Calculated properties

| Crystal | Space group | Theory | Spin splitting at the valence edge in r2SCAN [meV] | Rashba coefficient of the valence edge in r2SCAN [eV Å] | Spin splitting at the conduction edge in r2SCAN [meV] | Rashba coefficient of the conduction edge in r2SCAN [eV Å] | Valley splitting of the valence edge in r2SCAN [meV] |
|---|---|---|---|---|---|---|---|
| triclinic KBa₄Nb₃S₁₂ | P1̄ | r2SCAN with spin-orbit coupling | 0.000 | 0.00 | 0.000 | 0.00 | 0.000 |
| monoclinic Ag₂HgGeF₈ | P2/m | r2SCAN with spin-orbit coupling | 0.000 | 0.00 | 0.000 | 0.00 | 0.000 |